Compound; Symmetry; System; Method; Remark; Density of states within about 0.4 eV of the Fermi level [states/eV per atom]; Spin polarisation near the Fermi level [%]; Net spin moment of the cell [μB]; Largest spin moment on one atom [μB]
TaMo2CrN2; P4mm; W substituting for Ta, 1 in 4; DFT-r2SCAN; doubtful; 0.403; 19.35; 7.828; 2.469